First-principles data

* bcc Bi: PBE (remark: doubtful: it includes the strain energy of another functional's geometry) relative total energy (Pmma phase taken as zero) 84.33 meV per atom